DFT results

r2SCAN with HSE06's shift gives non-crystalline GeSe (atomic ratio Ge:Se = 15:85) (remark: a learned potential made the glass; this method failed a lab check: Tauc gap, between like materials) a calculated Tauc gap of 1.54 eV.
r2SCAN with HSE06's shift gives non-crystalline GeTeSe (atomic ratio Ge:Te:Se = 11:23:66) (remark: a learned potential made the glass; this method failed a lab check: Tauc gap, between like materials) a calculated Tauc gap of 1.09 eV.
r2SCAN with HSE06's shift predicts that non-crystalline GeSeS (atomic ratio Ge:Se:S = 35:45:20) (remark: a learned potential made the glass; this method failed a lab check: Tauc gap, between like materials) has a calculated Tauc gap of 1.59 eV.
r2SCAN with HSE06's shift gives amorphous Ti69Hf13Si13Sr5 oxide (remark: a learned potential made the glass) a calculated Tauc gap of 4.20 eV and a refractive index at 633 nm of 2.195.